r2SCAN+rVV10 predicts that a neutral germanium-on-cobalt antisite defect (GeCo) in CoNiZnGe (F-43m) (32-atom cell) (remark: doubtful) has a total spin moment per cell of 9.678 μB.

DFT-r2SCAN gives LaRh2SbAs (P4/nmm) a volume of 20 Å³ per atom.

DFT-PBEsol gives Zr substituting for Co in B2 CoGa (Pm-3m) (1 in 16) a DOS within ~0.4 eV of E_F of 0.596 states/eV per atom, a spin polarization near the Fermi level of 10.59 %, a total spin moment per cell of 4 μB and a maximum spin magnetic moment on a single atom of 0.475 μB.

DFT-HSE06 gives the (1 1 0) facet of perite (PbBiO2Cl) (5.1 Å film) an average nearest-neighbour interatomic distance of 2.289 angstrom, a separation of the film's two opposite outermost atomic planes of 3.360 angstrom and a minimum atomic pair distance r_min of 2.152 angstrom.

PET-OMat-S (machine-learned potential) predicts that a neutral scandium-on-rhodium antisite defect (ScRh) in Sc3RhGa2 (P4/mmm) (24-atom cell, from the pure elements) (remark: doubtful: it relaxed to a cell whose proportions differ from the given one's by over 8%) has an E_form of 2.8 eV.

DFT-HSE06 predicts that NbMoWPt2Si6 (Cm) has a DOS within ~0.4 eV of E_F of 0.339 states/eV per atom and an E_mix (ref. NbMo2Pt2Si6 and NbW2Pt2Si6, both Cm) of 0.572 meV/atom.

DFT-HSE06 predicts that a Ti2NbSi6(0 0 1) slab (C222) (13.1 Å film) has a DOS within ~0.2 eV of E_F of 0.425 states/eV per atom.

DFT-r2SCAN gives an arsenic-for-selenium substitution (AsSe) in Ga2Se2Te (I41md) (1 in 12) a substitution energy E_sub of 1.7 eV.